With transition-state theory on RPBE with r2SCAN+rVV10's prefactor, we obtain for a lone Co atom adsorbed on Cu(110) with both in-plane lattice constants expanded by 3% (remark: not checked against measurements; the adatom is metastable, as it's lower once it enters or rearranges the surface) a k_hop,2 per path, second-easiest direction (T = 25 °C) of 4.1e-09 s⁻¹, a k_hop,2 per path, second-easiest direction (T = 100 °C) of 6.3e-05 s⁻¹, a k_hop,2 per path, second-easiest direction (T = 250 °C) of 3.8 s⁻¹ and a k_hop,2 per path, second-easiest direction (T = 400 °C) of 1700 s⁻¹. Calculations on a lone P ad-atom directly on AlN(10-10), with no layer in between with transition-state theory on HSE06//r2SCAN+rVV10 with r2SCAN+rVV10's prefactor (remark: the same calculation in r2SCAN+rVV10 missed its lab check on barriers; assumes that the spin changes freely along the path) yield a k_hop,2 per path, second-easiest direction (T = 25 °C) of 1.9e-25 s⁻¹, a k_hop,2 per path, second-easiest direction (T = 100 °C) of 8.4e-18 s⁻¹, a k_hop,2 per path, second-easiest direction (T = 250 °C) of 4.4e-09 s⁻¹ and a k_hop,2 per path, second-easiest direction (T = 400 °C) of 0.00030 s⁻¹. With transition-state theory on PBEsol with r2SCAN+rVV10's prefactor, we obtain for an isolated Ga atom on 2×1-reconstructed Si(100) with each dimer atom capped by one H (remark: the same calculation in r2SCAN+rVV10 missed its lab check on barriers) a k_hop,2 per path, second-easiest direction (T = 25 °C) of 720000 s⁻¹, a k_hop,2 per path, second-easiest direction (T = 100 °C) of 1.3e+07 s⁻¹, a k_hop,2 per path, second-easiest direction (T = 250 °C) of 3.7e+08 s⁻¹ and a k_hop,2 per path, second-easiest direction (T = 400 °C) of 2.4e+09 s⁻¹.